Calculated properties

compound & symmetry & theory & remark & bulk modulus [GPa] & experiment \\
\hline
La3IrPd2Sn3 & P-62m & PET-OMat-S (machine-learned potential) & - & 86 & - \\
CaPdAuAl2 & Fmm2 & PET-MAD-S 1.6 (machine-learned potential) & - & 85 & - \\
Ti3TaCoAl5 & P4mm & PBEsol & - & 139 & - \\
LaCoIrGe2 & I-4m2 & PBEsol & - & 135 & - \\
HgZn2SSe2 & Cm & PBEsol & - & 64 & - \\
Sc3Zn4Al2 & C2/m & PBEsol & - & 87 & - \\
Na5BrI4 & I4/mmm & PET-MAD-S 1.6 (machine-learned potential) & - & 19 & - \\
Ba2SrMgSi2 & Pmc21 & PBEsol & - & 33 & - \\
ordered Al2Se2.5S0.5 & Cm & HSE06+D3(BJ) & - & 47 & - \\
MgNi2Pd2Ag4 & Immm & SevenNet-l3i5 (machine-learned potential) & - & 120 & - \\
Sr6NiPt & P312 & HSE06 & - & 19 & - \\
wurtzite CdO & P63mc & CHGNet 0.3.0 (machine-learned potential) & - & 93 & CdO (Fm-3m): bulk modulus 140 GPa \\
Os4Sb4TeS3 & P1 & PET-MAD-S 1.6 (machine-learned potential) & - & 139 & - \\
Hf3ZnO & Cmcm & PBEsol & - & 161 & - \\
Pb3Sn3S2Se4 & P-3m1 & PET-OMAD-S (machine-learned potential) & - & 52 & - \\
PdAg4Sn & C2/m & MACE-MPA-0 (machine-learned potential) & - & 81 & - \\
Nb3V3IrAu & R3 & r²SCAN & - & 218 & - \\
TiTaNb2N4 & P4mm & PBEsol & - & 327 & - \\
WPd2 & Immm & PET-OMat-S (machine-learned potential) & - & 219 & - \\
Fr2KI3 & P-3m1 & SG4 & - & 9 & - \\
HfZrAg & P4/nmm & PBEsol & - & 109 & - \\
MgSnBi2 & I-42d & PBEsol & - & 33 & - \\
RbNaHg2Br6 & R-3 & PET-OMat-S (machine-learned potential) & - & 10 & - \\
TiAu8 & I4/mmm & SevenNet-0 (machine-learned potential) & - & 141 & - \\
PdPt3Te5Se3 & R3 & r²SCAN & doubtful: differences from other cells or methods may come from unequal k-meshes, smearings or other settings & 97 & - \\
ordered Mn3Si0.25Ge0.75 & Pm-3m & PBEsol & doubtful & 220 & - \\
Ta7In & Cmmm & PET-MAD-S 1.6 (machine-learned potential) & - & 153 & - \\
MoCoNi2Si5 & I-4m2 & PBEsol & - & 188 & - \\
ScHf2Rh4Zn & R-3m & MACE-MPA-0 (machine-learned potential) & doubtful: the cell is unstable against strain in DFT & 168 & - \\
Ni3In4 & C2/m & PBEsol & - & 94 & - \\
SrCrNiP2 & I-4m2 & MACE-MPA-0 (machine-learned potential) & - & 56 & - \\
MgLa2P2 & P4/mbm & SevenNet-l3i5 (machine-learned potential) & - & 66 & - \\